Calculated properties

DFT-PBEsol run on CdHg2Zn2Te5 (Imm2), +0.75% uniaxial strain along [100] (remark: without LO-TO splitting) finished: highest Γ-point phonon frequency = 176 cm^-1